First-principles data

| Crystal | Space group | System | Theory | Remark | Result |
|---|---|---|---|---|---|
| orthorhombic ordered ScAgAl0.25In0.75 | Imm2 | - | HSE | - | average DOS within approximately ±0.4 eV of the Fermi level 0.531 states/eV per atom; maximum zone-centre vibrational frequency of the computational cell 280.8 1/cm; mixing energy relative to ScAgIn and ScAgAl in the P-6m2 structure 2.731 meV atom⁻¹ |
| Sr2Ca4Te3Se3 | C2/m | - | r²SCAN | - | density 4.269 g/cm3; nearest-neighbor distance averaged over all atoms 3.059 Å; unit-cell edge length a 7.702 Å; unit-cell parameter b 13.32 Å; unit-cell edge length c 7.681 Å; lattice angle β of the conventional cell 109.4 deg |
| trigonal LiFeF6 | P312 | lattice parameters set to LiRuF6 values | HSE | doubtful: two programs disagree under PBEsol | max. atomic spin moment ms 2.613 μB |
| hexagonal MnAl5 | P-62m | - | DFT-LDA | - | bulk modulus 126 GPa |